Computed values

Crystal	Symmetry	System	Method	Remark	Result
MgAg2SnS4	P-42m	chlorine incorporated on the sulfur sublattice (Cl_{S}), 1 in 16	mBEEF	-	net spin moment of the cell 1 μB; largest spin moment on one atom 0.294 μB
SrS2	C2/c	(010)-oriented surface, 9.0 Å film	optB88-vdW	doubtful: it includes the strain energy of another functional's geometry	surface energy 0.90 J/m²
IrB	Cmcm	Co substituting for Ir, 1 in 16	r2SCAN	-	substitution energy 0.88 eV
Eu2Sn2O7	Fd-3m	N substituting for O (next to 4 Eu), 1 in 28	MACE-MPA-0 (machine-learned potential)	-	substitution energy 4.63 eV
Ba2SH2	P-3m1	(11-20)-oriented surface, 8.9 Å film	mTASK	-	ionization potential 3.82 eV
Hf2W10Mo9C21	P-62m	far pair	HSEsol	-	density of states within about 0.4 eV of the Fermi level 0.242 states/eV per atom
Nb6Mo5Pt	Immm	(001) surface, 20.3 Å film	HSE06	-	calculated band gap 0.00 eV
Ba2AgO6I	R-3	-	HSE06	-	calculated widest gap near the Fermi level 2.026 eV; calculated gap between filled and empty levels 2.026 eV
Sr2PtIn6	P-3m1	-	HSE06	doubtful: it includes the strain energy of another functional's geometry	energy of formation -0.48 eV per atom
PdSn5	Fmmm	gallium incorporated on the tin sublattice (Ga_{Sn}) (site 1 of 3), 1 in 20	MACE-MPA-0 (machine-learned potential)	-	substitution energy -0.05 eV
MgPt5Ag2	C2/m	-	HSE06	-	density of states within about 0.4 eV of the Fermi level 0.488 states/eV per atom
Ni2AgIn2	P-3m1	-	PBEsol	-	energy of formation -0.04 eV per atom
TaWMoSe6	Cm	-	r2SCAN+rVV10	-	lattice constant a 13.00 Å; lattice constant b 3.360 Å; lattice constant c 10.09 Å
La3Si2C2	I4/mmm	(100)-oriented surface, 5.7 Å film	vdW-DF3-opt1	-	density of states within about 0.2 eV of the Fermi level 0.813 states/eV per atom
V2W6Sn	Immm	-	PBEsol	-	volume 15.6 Å³ per atom
Sc5N4	R-3m	neutral scandium vacancy (V_{Sc}) (site 3 of 3), 36-atom cell	r2SCAN+D3(BJ)	-	density of states within about 0.4 eV of the Fermi level 0.170 states/eV per atom
Hf2ZrC3	I4/mmm	(110) surface, 6.9 Å film	HSE06	-	work function 3.81 eV
HfZr3TiN5	I4mm	sulfur incorporated on the nitrogen sublattice (S_{N}) (next to 4 Hf and 2 Zr), 1 in 25	PBEsol	doubtful: two programs disagree under PBEsol	substitution energy 2.75 eV
Ir2NiCu2Al5	Amm2	(010)-oriented surface, 6.3 Å film	r2SCAN	-	work function 4.79 eV
B1 TaC	-	gallium incorporated on the tantalum sublattice (Ga_{Ta}), 1 in 27	PBEsol	-	substitution energy 3.75 eV
Sn5Se6	C2/m	-	HSE06	-	energy of formation -0.36 eV per atom
MoPtPdNi	P4mm	-	EAM (force field)	doubtful: it relaxed to a cell whose proportions differ from the given one's by over 8%	elastic constant C44 79.32 GPa; Poisson's ratio (Hill average) 0.387; longitudinal speed of sound in a polycrystal 4.010 km/s; transverse speed of sound in a polycrystal 1.722 km/s; elastic Debye temperature 239.3 K
Ti2VSn2S10	C2/m	atomically thin sheet, 1 layer	PBEsol+DMFT	-	largest lasting moment of a d shell in the paramagnet 1.071 μB; largest instantaneous moment of a d shell 1.888 μB; mass enhancement of the quasiparticles 2.806
Nb3WMo2	-	slab model of the (010) surface, about 8 Å thick ({100} on the underlying tetragonal axes), with Cu for the outermost Mo	PBEsol	-	work function 3.84 eV
Ga4PAs2Sb	P3m1	tellurium incorporated on the antimony sublattice (Te_{Sb}) (site 1 of 2), 1 in 6	HSE06	-	substitution energy 0.44 eV
Zr3AlC2 MAX phase	P63/mmc	Pb substituting for Zr (6-fold site), 1 in 18	HSE06	-	density of states within about 0.4 eV of the Fermi level 0.243 states/eV per atom
Pt2PdZn4	I4/mmm	neutral palladium vacancy (V_{Pd}), 28-atom cell, from the pure elements	HSE06	doubtful: it includes the strain energy of another functional's geometry	defect formation energy 1.00 eV
Ag2SnSe3	Fdd2	-	LDA	doubtful: it includes the strain energy of another functional's geometry	energy of formation -0.16 eV per atom
VSiO3	-	slab model of the (001) surface, about 10 Å thick (on the ordered crystal's own axes), with Se for the outermost O	PBEsol	-	net moment 0.50 μB per atom
La3Rh2In3	C2/m	(010)-oriented surface, 11.9 Å film	HSE06	doubtful: it includes the strain energy of another functional's geometry	surface energy 1.17 J/m²
Ga8N3P3Sb2	Cm	iron incorporated on the gallium sublattice (Fe_{Ga}) (site 3 of 8), 6.25% Fe	r2SCAN	-	lattice constant a 24.60 Å; lattice constant b 3.633 Å; lattice constant c 6.996 Å; mean distance from the doped site to its 2 nearest neighbours 1.994 Å; change in volume per atom -2.413 %
Ti5Ge2Sb	I4/mcm	-	v2-sregTM	-	density of states within about 0.4 eV of the Fermi level 0.997 states/eV per atom